[r2SCAN] FeNiPt8 (space group P2/m): alloy formation enthalpy from the R-3m parent compounds FePt4 and NiPt4 = -14.78 meV per atom, ν (Hill average) = 0.363, polycrystalline longitudinal sound velocity = 4.300 km/s, isotropic aggregate V_S = 1.996 km/s, elastic Debye temperature θ_D = 273.3 K